Simulation summary

initially bare tetragonal SrTiO3(001), SrO-ended, after adsorbing 7.4 HF per nm² (1.21 nm² cell) was studied in r2SCAN+rVV10 (remark: a rebuilt layer, which a real surface needn't reach; from a provisional projection), where its ⟨ICOHP⟩ of intact O–Sr back bonds before modification (lifted surface O bearing 2 added H) equals -0.74 eV and its average ICOHP of the intact O–Sr back bonds after modification for a lifted surface O atom bonded to 2 added H equals -0.74 eV.